Calculated properties

CsCl-type FeAl was studied in PBEsol+DMFT, where its largest lasting moment of a d shell in the paramagnet equals 0.563 μB and its largest instantaneous moment of a d shell equals 1.721 μB.
MnCo2Al (Fm-3m) was studied in PBEsol+DMFT, where its largest lasting moment of a d shell in the paramagnet equals 3.231 μB and its largest instantaneous moment of a d shell equals 3.456 μB.